[r2SCAN on HSE06 geometries] o-hafnium oxide (space group Pca21), C_O-H_i pair, charge 0, spin 1/2, on the O site with 3 Hf at a mean 2.10 Å, about C1 symmetry, nucleus: Hf with 6 O at 2.07 to 2.22 Å, 1 C at 2.14 Å and 1 H at 2.55 Å, 2.14 Å from the atom with the most spin (remark: this charge is never the stable one; the electron may be partly the host's own): Voronoi spin population of the atom = 0.002 electrons
[r2SCAN on HSE06 geometries] 3C-SiC (space group F-43m), Pt on Si's site, 3C polytype, charge +1, spin 1/2, about C1 symmetry, nucleus: Pt with 4 C at 2.01 to 2.03 Å, part of the defect and with the most spin: Voronoi spin population of the atom = 0.270 electrons